Computed values

We ran HSE06 ΔSCF on a Si atom (bonded to 3 O at 1.63 to 1.65 Å and 1 Si at 2.39 Å; 1.8 Å from the defect's centre; 0.1 Å into the amorphous SiO2 from the interface) at a Si vacancy (charge 0; 0.6 Å into the Si from the interface) in a stack of SiO2 on Si(001) (model 3) (remark: atoms' shifts narrowly missed their lab check; one small model of the interface; includes a wider rearrangement of the stack; atoms move off their sites; the frozen core made Si's shifts 12% too large in test molecules) and found that its core-level Si 2p binding-energy shift (relative to the same atom without the defect) is 3.12 eV.
When a Si atom (bonded to 3 O at 1.62 to 1.69 Å and 1 C at 1.85 Å; 2.6 Å from the defect's centre; 0.9 Å into the amorphous SiO2 from the interface at the C face (000-1) of 4H-SiC) at an O vacancy (charge +2; 1.7 Å into the amorphous SiO2 from the interface at the C face (000-1) of 4H-SiC) in a stack of SiO2 on the polar planes of SiC (4H polytype) is calculated with r²SCAN ΔSCF on HSE06 geometries (remark: atoms' shifts narrowly missed their lab check; one small model of the interface; the frozen core made Si's shifts 12% too large in test molecules; includes this model's interface dipole), the core-level Si 2p binding-energy shift (relative to the mean line inside the 4H-SiC without the defect) is 2.61 eV.
We ran HSE06 ΔSCF on r²SCAN geometries on the In_Si–B_Si pair in c-elemental silicon (charge 0, atom: Si with 3 Si at 2.33 to 2.36 Å and 1 In at 2.54 Å, 2.5 Å from the defect) (remark: such values missed their lab check; the ground state's spin is unsure; one k-point can split like atoms by about 0.3 eV; the frozen core may make Si's shifts 10 to 20% too large) and found that its core-level Si 2p binding-energy shift (relative to the perfect crystal) is -0.57 eV.
When a P_Si center in 4H-carborundum (4H polytype, charge +1, on the Si site with 4 C at 1.88 to 1.89 Å, atom: Si with 4 C at 1.87 to 1.92 Å, 3.1 Å from the defect) is calculated with r²SCAN ΔSCF (remark: such values missed their lab check; the frozen core may make Si's shifts 10 to 20% too large), the core-level Si 2p binding-energy shift (relative to the same site in the perfect crystal) is 0.49 eV, the core-level Si 2p binding-energy shift (relative to the mean over Si's sites in the perfect crystal) is 0.47 eV, the initial-state part of the Si 2p shift (relative to the same site in the perfect crystal) is 0.49 eV and the final-state (screening) part of the Si 2p shift (relative to the same site in the perfect crystal) is 0.00 eV.